Simulation summary

Calculations on the (112̄0) surface of Hg1 S1 Se1 Zn1 [R3m, #160] (4.0 Å film) with PET-OMAD-S (machine-learned potential) yield a specific surface energy of 0.19 J/m². Calculations on the (101̄0) surface of intermetallic Ti₃Pd₄In₂ [P3̄m1, #164] (7.7 Å film) with MS-B86bl (remark: doubtful: it includes the strain energy of another functional's geometry) yield a specific surface energy of 1.50 J/m². With HSE06, we obtain for the (110) surface of intermetallic Ir₃Co₄Pt [P4mm, #99] (3.7 Å film) (remark: doubtful: it includes the strain energy of another functional's geometry) a specific surface energy of 2.30 J/m². Calculations on the (10-11) surface of HfZr2 [P6/mmm] (10.0 Å film) with HSE06 (remark: doubtful: it includes the strain energy of another functional's geometry) yield a specific surface energy of 2.00 J/m². Calculations on the (11-20) surface of CsCrVCl6 [P312] (6.2 Å film) with r2SCAN yield a specific surface energy of 0.26 J/m². Calculations on the (001) surface of Au₄Si (gold silicide) [C222₁, #20] (11.7 Å film) with HSE12s (remark: doubtful: it includes the strain energy of another functional's geometry) yield a specific surface energy of 0.89 J/m². Calculations on the (001) surface of oP10-iron tetraboride (7.5 Å film) with PET-OMat-S (machine-learned potential) yield a specific surface energy of 2.53 J/m². With optB88-vdW, we obtain for the (100) surface of intermetallic Hf₂RuAu₆ [C2/m, #12] (12.0 Å film) (remark: doubtful: it includes the strain energy of another functional's geometry) a specific surface energy of 1.57 J/m².